Simulation summary

reaction AlCpCl* → AlCl* + (Cp)* on Al-terminated D023-ZrAl3(110) | rev-vdW-DF2 | breaking Al-C bond distance at the TS 2.45 Å | modulus of the imaginary harmonic frequency of the transition structure on a rigid slab 12 cm-1 | total net Bader charge of the adsorbed species in the TS geometry -0.87 e | zero-point energy correction to the forward activation energy -0.03 eV
the reaction Al(CH2CHCH2)(CH3)* → Al(CH3)* + CH2CHCH2* on Al-terminated NiAl(100) | rev-vdW-DF2 | breaking Al-C bond distance at the TS 2.44 Å | modulus of the imaginary harmonic frequency of the transition structure on a rigid slab 96 cm-1 | zero-point energy correction to the forward activation energy -0.02 eV
the reaction AlH(Cp)* → AlH* + (Cp)* on Al/Ru-terminated RuAl(110) | rev-vdW-DF2 | breaking Al-C bond distance at the TS 2.73 Å | modulus of the imaginary harmonic frequency of the transition structure on a rigid slab 223 cm-1 | total net Bader charge of the adsorbed species in the TS geometry 0.24 e | zero-point energy correction to the forward activation energy -0.06 eV
reaction Al(C2H5)* → Al* + C2H5* on Al-terminated Al3Ti(110) precovered with 10.7 C per nm², 1.4 nm² cell | rev-vdW-DF2 (remark: the layer has a lower arrangement that the search missed; the surface itself rearranges; may include a further rebuilding of the surface) | breaking Al-C bond distance at the TS 2.23 Å | modulus of the imaginary harmonic frequency of the transition structure on a rigid slab 105 cm-1 | zero-point energy correction to the forward activation energy -0.04 eV
elementary step *Al(C₂H₅) + *H → *Al + *C₂H₆ on the Al-terminated (101̄1) surface of Ni₂Al₃ | rev-vdW-DF2 | breaking Al-C bond distance at the TS 2.25 Å | transition-state C–H distance for the bond being formed 1.53 Å | modulus of the imaginary harmonic frequency of the transition structure on a rigid slab 1351 cm-1 | total net Bader charge of the adsorbed species in the TS geometry -0.32 e | zero-point energy correction to the forward activation energy -0.04 eV